Simulation summary

Cu2MnSn in Cmcm
functional: SCAN
near-Fermi-level density of states (DOS, window half-width ≈ 0.2 eV): 0.402 states/eV per atom
DOS spin polarization near E_F: -35.45 %
largest local spin magnetic moment μ_spin: 3.921 Bohr magnetons
experiment: Cu2MnSn (Heusler, Fm-3m): ordered moment 4.1 μB (for Mn)